Calculated properties

Calculations on Cu2ZnGeTe3S [Cm] with r2SCAN+rVV10 yield a heat of formation of -0.27 eV/atom.
Calculations on rhombohedral Sr2 Zn17 [R3̄m] with r2SCAN yield a minimum Zn–Zn interatomic distance of 2.59 Å and a Sr–Zn nearest-neighbor distance of 3.19 Å.